Q: What does DFT-PBEsol give for BaHf2N3 [P-3m1]?
A: The density is 10.71 g/cm³, the energy above competing phases is 10 meV/atom and the states at Fermi level is 0.20 per eV per atom.

Q: What does SCAN give for Be2C3Si2 [P-4m2]?
A: The density is 2.99 g/cm³.

Task: estimate the r²SCAN+rVV10 result for As16In14LiMgMn [Fmm2].
Answer: density 5.38 g/cm³, energy above competing phases 40 meV/atom, cohesive energy 3.19 eV/atom and states at Fermi level 0.11 per eV per atom

Task: estimate the r²SCAN+rVV10 result for NiSe5Ta2 [Cmcm].
Answer: density 7.65 g/cm³, energy above competing phases -25 meV/atom, cohesive energy 5.22 eV/atom and states at Fermi level 0.18 per eV per atom

Q: What does r²SCAN+rVV10 give for Co2Hf2SnTe [P-4m2]?
A: The density is 11.02 g/cm³, the energy above competing phases is 6 meV/atom and the cohesive energy is 5.48 eV/atom.

Task: estimate the DFT-r2SCAN result for Mn4NaO12Sr3 [P-3m1].
Answer: density 5.06 g/cm³, energy above competing phases 56 meV/atom, cohesive energy 5.05 eV/atom and states at Fermi level 0.50 per eV per atom

Q: What does r²SCAN+rVV10 give for Cu4Ga3AlTe8 [P-4]?
A: The density is 5.82 g/cm³, the energy above competing phases is 0 meV/atom and the cohesive energy is 3.43 eV/atom.

Q: What does r²SCAN+rVV10 give for Al12BaCd4S12Se9 [Fmm2]?
A: The density is 3.65 g/cm³, the energy above competing phases is 38 meV/atom and the cohesive energy is 4.11 eV/atom.